Task: estimate the PBE+D3(BJ) result for Bi2Sb2Se3STe2 in Pm.
Answer: mean atomic volume 28.5 Å³ per atom

Task: estimate the DFT-PBEsol result for SrHfSb2S2 in P4mm.
Answer: lowest q = 0 optical phonon frequency ν_opt (minus sign if imaginary) -97.69 cm⁻¹